Calculated properties

At the rev-vdW-DF2 level, the reaction Ru(MeCp)* → Ru* + (MeCp)* on Ru(0001) (remark: DFT didn't follow the whole path) shows a d(Ru–C) at the transition state for the bond being cleaved of 2.35 Å, a ν‡ (magnitude of the imaginary frequency, fixed slab) of 91 cm⁻¹, a net Bader charge of the adsorbate at the transition state of -0.41 e and a ZPE correction to the forward barrier of -0.13 eV.